Calculated properties

[r²SCAN molecular dynamics] hydroxylated α-Al2O3(1-102), with 4.1 terminal OH and 4.1 bridging OH per nm², recoil ejection of Al(OH) from the surface, kick along the outward normal to the group Al(OH) as a whole, which has 5 Al-O bonds to the surface and whose Al lies 2.26 Å below the highest atom, 1.22 nm² cell at 0 K, one trajectory after a recoil of 20.88 eV: height gain of the Al(OH) after 53.32 fs = 3.52 Å, height gain of the Al(OH) after 65.32 fs = 4.00 Å, height gain of the Al(OH) after 80.32 fs = 4.54 Å, height gain of the Al(OH) after 95.32 fs = 5.04 Å